First-principles data

With r²SCAN+rVV10, we obtain for rock salt-type ZnO:Cd (41.7% of cations) (fully relaxed Zn28Cd20O48 supercell, one special quasi-random structure) (remark: not checked against measurements) a lattice constant a of 4.459 Å. Calculations on a metal with a share of the trapped electrons at interstitial H (charge -1; with two electrons trapped on metals) in amorphous In-Zn oxide (In:Zn = 1:3) with LAK on r²SCAN geometries (remark: such values missed their lab check, which had only other elements; a learned potential made the glass; most sites may ionize in a larger cell; some sites include a lasting rearrangement of the glass; most sites are probably less stable than at charge +1) yield a size of the quadrupole coupling C_Q of ¹¹⁵In (mean over 14 sites where that is In) of 229 MHz, a size of the quadrupole coupling C_Q of ¹¹⁵In (lowest of 14 sites where that is In) of 127 MHz, a size of the quadrupole coupling C_Q of ¹¹⁵In (highest of 14 sites where that is In) of 409 MHz, a scatter (1σ) of the size of the quadrupole coupling C_Q of ¹¹⁵In (over 14 sites where that is In) of 87 MHz, a size of the quadrupole coupling C_Q of ¹¹⁵In (mean over the 4 sites where it's bonded to 3 O) of 317 MHz and a size of the quadrupole coupling C_Q of ¹¹⁵In (mean over the 8 sites where it's bonded to 4 O) of 204 MHz. With r²SCAN on HSE06 geometries, we obtain for substitutional F on the O site (F_O) in monoclinic zirconium dioxide (charge 0, spin 1/2, on the O site with 3 Zr at a mean 2.09 Å, about C1 symmetry, nucleus: Zr with 7 O at 2.08 to 2.27 Å, 3.25 Å from the atom with the most spin) a net spin on the atom (in its Voronoi cell) of 0.149 electrons. With r2SCAN, we obtain for S on O's site next to interstitial H in monoclinic HfO2 (P21/c) (charge +1, on the O site with 3 Hf at 2.04 to 2.14 Å) (remark: such values missed their lab check, which had only other elements; the frozen core may make Hf's shifts 10 to 20% too large) an initial-state Hf 4f binding-energy shift from the perfect crystal (one atom 1.9 Å from the defect's centre) of 0.25 eV, an initial-state Hf 4f binding-energy shift from the perfect crystal (one atom 2.4 Å from the defect's centre) of 0.52 eV, an initial-state Hf 4f binding-energy shift from the perfect crystal (one atom 2.9 Å from the defect's centre) of 0.40 eV, an initial-state Hf 4f binding-energy shift from the perfect crystal (one atom 3.0 Å from the defect's centre) of 0.31 eV, an initial-state Hf 4f binding-energy shift from the perfect crystal (one atom 4.2 Å from the defect's centre) of 0.12 eV and an initial-state Hf 4f binding-energy shift from the perfect crystal (one atom 4.4 Å from the defect's centre) of 0.17 eV. Calculations on the reaction [C4H9O3P]H* + HfCl4 → [C4H9O3P]HfCl3* + HCl at a full inhibitor layer of butylphosphonic acid (bound by BuPO3H2 + OH* → PC4H10O3* + H2O; 4.7 per nm²) on a-Ta2O5 slab with 4.7 surface OH per nm² (slab cell with a surface area of 1.27 nm²) with HSE06-D3(BJ)//r²SCAN+rVV10 (remark: not checked against measurements; one patch of a glass that a learned potential made; the slab has a lower form) yield a transition-state energy (relative to the separated reactants) of 0.39 eV, an activation barrier (from the adsorbed state) of 0.97 eV and a reaction energy (from the separated reactants to the separated products) of -0.14 eV. Calculations on CH3NC(CH3)NCH2 adsorbed on Ni(111) with detailed balance with unit sticking on rev-vdW-DF2 (remark: this method missed its lab check on binding energies) yield a log10 of the desorption rate constant in s⁻¹ (200 °C) of -8.2, a log10 of the desorption rate constant in s⁻¹ (300 °C) of -3.5 and a log10 of the desorption rate constant in s⁻¹ (400 °C) of -0.3. Calculations on gaseous Si2 (name: disilicon) with r²SCAN-D4//ωB97X-D3(BJ) (remark: the singlet is spin-contaminated, so the true gap is probably about twice this) yield an electronic energy of the singlet relative to the triplet of 0.10 eV. Calculations on O on N's site in beta-Si3N4 (P63/m) (on the 2c site with 3 Si neighbours at a mean 1.73 Å) with G0W0@r²SCAN + r²SCAN relaxation energies (remark: the host's gap may be too narrow; not converged with the cell's size; not checked against measurements) yield a transition level above valence band (+1/-1) of 4.37 eV. Calculations on substitutional F on the O site neighboring an O vacancy defect (F_O–Vac_O) in MgO (magnesia) (charge +1, atom: Mg with 4 O at 2.02 to 2.09 Å and 1 F at 2.25 Å, 2.1 Å from the defect) with HSE06 ΔSCF on r²SCAN geometries (remark: such values missed their lab check, which had only other elements; the frozen core may make Mg's shifts 10 to 20% too large) yield a core-level Mg 2p binding-energy shift (relative to the perfect crystal) of 0.30 eV. With scalar-relativistic r²SCAN, we obtain for an isolated pair of neutral Re and Au atoms (lowest electronic state found, head-on collision, by centre-of-mass energy) (remark: not checked against measurements; lacks spin-orbit coupling, which matters here) a distance of closest approach (at 1 eV) of 1.987 Å, a distance of closest approach (at 3 eV) of 1.903 Å, a distance of closest approach (at 10 eV) of 1.732 Å, a distance of closest approach (at 30 eV) of 1.512 Å, a distance of closest approach (at 100 eV) of 1.246 Å and a distance of closest approach (at 300 eV) of 1.012 Å. Calculations on Pd on Te's site in free-standing monolayer 2H-MoTe2 with rev-vdW-DF2 (remark: such values missed their lab check) yield a transition level above valence band (0/-1) of 1.15 eV, a transition level below conduction band (0/-1) of -0.04 eV, a transition level relative to the vacuum level (0/-1) of -3.93 eV, a transition level above valence band (-1/-2) of 1.77 eV, a transition level below conduction band (-1/-2) of -0.66 eV and a transition level relative to the vacuum level (-1/-2) of -3.31 eV. With r2SCAN, we obtain for substitutional H on an O site (H_O) in amorphous InGaZnO4 quenched at 3 K/ps (Zn–H–In bridge in charge state -1, Zn–H 1.66 Å, H–In 2.12 Å, min. H···O separation 2.50 Å) (remark: a learned potential made the glass; this method's wavenumbers just missed their lab check) a highest harmonic wavenumber of H of 1338 cm-1 and a Bader charge of H of -0.46 e. With DD-RSH-CAM, we obtain for substitutional As on the Sc site (As_Sc) in cubic scandia (Ia-3) (site 8a, first coordination shell 6 × O, average site–O distance 2.12 Å) (remark: the host's gap may be too wide) a transition level above valence band (+2/0) of 3.93 eV and a transition level below conduction band (+2/0) of 3.34 eV. With PBE0-D3(BJ)/SMD//B3LYP-D4 with no outer waters, we obtain for the aqueous conversion of [Pb(C4H4O6)(H2O)] (distorted seesaw, singlet, ligand bound by 1 alcohol OH and 2 carboxyl O, protonated at alcohol O and coordinated alcohol O) to [Pb(C4H4O6)(H2O)2] (square pyramidal, singlet, ligand bound by 1 alcohol OH and 2 carboxyl O, protonated at alcohol O and coordinated alcohol O) (balanced by liquid water; ligand, in any protonation state: L-tartrate) (remark: not checked against measurements) a standard Gibbs energy change at 25 °C of 12.6 kJ/mol. Calculations on InEt3 adsorbed on hydroxylated wurtzite ZnO(0001), with 5.6 bridging OH per nm² (molecular adsorbate, areal density 0.92 nm⁻²) with HSE06-D3//r²SCAN+rVV10 (remark: not checked against measurements; the slab has an unscreened polarization field; at best metastable, as a reacted form is lower in r2SCAN+rVV10; a bond of the surface opens) yield an adsorption energy (negative if bound) of -1.88 eV. Calculations on the reaction AlH2(iPr-amd)* → AlH2* + iPr-amd* on Al/Co-terminated CoAl(110) (iPr-amd: N,N'-diisopropylacetamidinate) with harmonic transition-state theory on rev-vdW-DF2 (remark: this method missed its lab check on barriers; only an estimate, as no saddle converged; further bonds break past the saddle) yield a log10 of the forward rate constant in s⁻¹ (200 °C) of -22.4, a log10 of the forward rate constant in s⁻¹ (300 °C) of -16.1, a log10 of the forward rate constant in s⁻¹ (400 °C) of -11.8, a log10 of the backward rate constant in s⁻¹ (300 °C, per site at unit coverages) of -3.9 and a log10 of the reaction probability per collision from the gas (300 °C) of -0.6.